Formula; Symmetry; Theory; Formation energy [eV/atom]; observed
Ta5Al2C4N4; P-3m1; r2SCAN; -0.9; -
potassium molybdate(VI); Fd3̄m, #227; r²SCAN+U+rVV10; -2.1; K2MoO4 (C2/m): formation enthalpy = -1498.7 kJ/mol (298 K)
GaGeIr₂O₈; Immm, #71; r2SCAN; -1.3; -
Ba₅P₃; Pnma, #62; r²SCAN+rVV10; -1.2; -